Simulation summary

According to HSE06, Rh on Hf's site in HfZrO4 (space group Pc) (net spin 0 μB at charge -1 and 1 μB at charge -2) (remark: the host also self-traps holes; such energies were too low in their lab check) has a vertical luminescence energy for valence-band hole capture, initial defect charge -2 of 2.18 eV and a vertical optical ionization energy, hole to the valence band, initial charge state -1 of 5.09 eV.
At the HISS level, a N–H defect pair (N_As–Hᵢ) in zinc blende gallium(III) arsenide (net spin moment: 0 μB for charge +1, 1 μB for charge 0) (remark: such values missed their lab check) shows an Eem for electron capture at q = +1 (vertical, if radiative) of 0.15 eV, a Franck-Condon photoionization energy for electron release from charge 0 of 1.03 eV, a vertical luminescence energy for valence-band hole capture, initial defect charge 0 of 0.69 eV and a vertical optical ionization energy, hole to the valence band, initial charge state +1 of 1.57 eV.
According to HSE06, a vacancy–H defect pair (V_Hf–Hᵢ) in monoclinic hafnium dioxide (space group P2₁/c, no. 14) (net spin moment: 1 μB for charge -2, 0 μB for charge -3) (remark: one charge is never the lowest (negative U); such energies were too low in their lab check) has an Eem for electron capture at q = -2 (vertical, if radiative) of 2.43 eV and a Franck-Condon photoionization energy for electron release from charge -3 of 5.34 eV.
According to r²SCAN, Cr on Al's site in rhombohedral LaAlO3 (space group R-3c) (net spin 1 μB at charge +2 and 2 μB at charge +1) (remark: such energies were too low in their lab check) has an Eem for electron capture at q = +2 (vertical, if radiative) of 3.35 eV and a vertical optical ionization energy, hole to the valence band, initial charge state +2 of 1.04 eV.
According to HSE06, a vacancy–vacancy defect pair (V_Al–V_N) in 2H-aluminum nitride (net spin moment: 0 μB for charge 0, 1 μB for charge -1) (remark: a lower electronic state was found; such energies were too low in their lab check) has an Eem for electron capture at q = 0 (vertical, if radiative) of 1.77 eV, a Franck-Condon photoionization energy for electron release from charge -1 of 4.43 eV, a vertical luminescence energy for valence-band hole capture, initial defect charge -1 of 1.17 eV and a vertical optical ionization energy, hole to the valence band, initial charge state 0 of 3.82 eV.
At the HISS level, a C interstitial (Cᵢ) in monoclinic zirconium oxide (spin-polarized, total moment 0 μB at charge state 0 and 1 μB at charge state -1, not the lowest-energy structure but a metastable one at charge state 0) (remark: one charge is never the lowest (negative U); a lower electronic state was found; the host also self-traps holes; such values missed their lab check) shows a vertical luminescence energy for valence-band hole capture, initial defect charge -1 of 2.67 eV and a vertical optical ionization energy, hole to the valence band, initial charge state 0 of 5.79 eV.
According to DD-r²SCAN, Mg on Zn's site next to a vacancy of O in wurtzite ZnO (space group P63mc) (net spin 1 μB at charge +1 and 0 μB at charge 0) (remark: one charge is never the lowest (negative U); the pair isn't bound at some charges; such values missed their lab check) has an Eem for electron capture at q = +1 (vertical, if radiative) of 0.12 eV, a Franck-Condon photoionization energy for electron release from charge 0 of 2.49 eV, a vertical luminescence energy for valence-band hole capture, initial defect charge 0 of 0.86 eV and a vertical optical ionization energy, hole to the valence band, initial charge state +1 of 3.23 eV.
According to DD-r²SCAN, an Al–vacancy defect pair (Al_Ga–V_N) in wurtzite gallium(III) nitride (space group P6₃mc, no. 186) (net spin moment: 1 μB for charge +2, 0 μB for charge +1) (remark: one charge is never the lowest (negative U); the pair isn't bound at some charges; such values missed their lab check) has an Eem for electron capture at q = +2 (vertical, if radiative) of 1.97 eV and a vertical optical ionization energy, hole to the valence band, initial charge state +2 of 1.72 eV.
According to HSE06, a Zn–vacancy defect pair (Zn_In–V_In) in bixbyite indium sesquioxide (on In bonded to 6 O at 2.18 Å on average and In bonded to 6 O at 2.19 Å on average, magnetization 2 μB per cell at charge 0 and 1 μB per cell at charge -1) (remark: the host also self-traps holes; such energies were too low in their lab check) has a vertical luminescence energy for valence-band hole capture, initial defect charge -1 of 0.32 eV.
According to HISS, a N–vacancy defect pair (N_O–V_Ga) in monoclinic gallia (with the Ga site 4-coordinated by O (⟨d⟩ = 1.84 Å) and the O site 3-coordinated by Ga (⟨d⟩ = 1.87 Å), net spin moment 1 μ_B at q = -1, 0 μ_B at q = -2, q = -1 metastable) (remark: one charge is never the lowest (negative U); the host also self-traps holes; such values missed their lab check) has a vertical luminescence energy for valence-band hole capture, initial defect charge -2 of 1.21 eV and a vertical optical ionization energy, hole to the valence band, initial charge state -1 of 4.87 eV.
According to HISS, Mn replacing Ti (Mn_Ti) in rutile (titania) (net spin moment: 4 μB for charge +1, 3 μB for charge 0) (remark: the same atoms are lower as another defect; depends on the cell's size; such values missed their lab check) has an Eem for electron capture at q = +1 (vertical, if radiative) of 2.00 eV.
At the r²SCAN level, a Mg–vacancy defect pair (Mg_Zn–V_In) in IGZO (space group P2/m, no. 10) (cation-ordered model, 6-fold O-coordinated In site, mean neighbour distance 2.19 Å, spin moment 1 μB at charge -2 and 0 μB at charge -3) (remark: the same atoms are lower as another defect; the pair isn't bound at some charges; such energies were too low in their lab check) shows an Eem for electron capture at q = -2 (vertical, if radiative) of 0.70 eV and a vertical optical ionization energy, hole to the valence band, initial charge state -2 of 1.09 eV.